Crystal	Symmetry	Method	Result
In4N3P	Cm, no. 8	PET-MAD-S 1.6 (machine-learned potential)	enthalpy of formation -0.1 eV atom⁻¹
Ag3Al5	Cm, no. 8	PET-MAD-S 1.6 (machine-learned potential)	bulk modulus K 90 GPa
C6H8N2O2	P2_1/c, no. 14	rVV10	direction-averaged hole mass mh (harmonic mean) 2.863 m_0
IrCo5	P-62m, no. 189	PBEsol+DMFT	maximum long-time d-shell magnetic moment in the paramagnetic phase 0.644 μ_B; largest instantaneous d-shell magnetic moment 1.597 μ_B; quasiparticle mass enhancement 1/Z 1.863